DFT results

DD-PBE0 on HSE06 geometries run on bixbyite diindium trioxide in Ia-3, No. 206, N–Si defect pair (N_{O}–Si_{In}), charge +1, spin 1/2, on the In site with 6 O at a mean 2.19 Å, about C1 symmetry (remark: this charge is never the stable one) finished: net spin on all the In atoms = -0.02 electrons, net spin on all the N atoms = 0.91 electrons, net spin on all the O atoms = 0.11 electrons, net spin on all the Si atoms = 0.00 electrons